According to r2SCAN, a neutral O vacancy in TiIrO4 (space group Cmmm) has a vacancy formation energy of the most electronegative element of 3.76 eV and a vacancy-induced Δμ_tot of 0.00 μB.

According to r2SCAN, a neutral C vacancy in Ti2TaC3 (space group Pnma, orthorhombic) has a vacancy formation energy of the most electronegative element of 0.57 eV and a vacancy-induced Δμ_tot of 0.00 μB.

According to r2SCAN, a neutral Si vacancy in NiPdSi2 (space group Pmc21, orthorhombic) has a vacancy formation energy of the most electronegative element of 1.10 eV and a vacancy-induced Δμ_tot of 0.00 μB.

According to r2SCAN, a neutral C vacancy in VMoC (space group P3m1, trigonal) has a vacancy formation energy of the most electronegative element of 2.20 eV and a vacancy-induced Δμ_tot of 0.00 μB.

At the r2SCAN+rVV10 level, a neutral Sb vacancy in marcasite-type osmium diantimonide shows a vacancy formation energy of the most electronegative element of 4.27 eV and a vacancy-induced Δμ_tot of 0.98 μB.

According to r2SCAN, a neutral O vacancy in Ga2Si2O7 (space group P21/c, monoclinic) has a vacancy formation energy of the most electronegative element of 4.98 eV and a vacancy-induced Δμ_tot of 0.00 μB.

At the r2SCAN level, a neutral O vacancy in Ba3Hf2O7 (space group I4/mmm, tetragonal) shows a vacancy formation energy of the most electronegative element of 6.74 eV and a vacancy-induced Δμ_tot of 0.00 μB.

According to r2SCAN, a neutral O vacancy in Nb4O5 (space group P42/nmc, tetragonal) has a vacancy formation energy of the most electronegative element of 4.52 eV and a vacancy-induced Δμ_tot of 0.00 μB.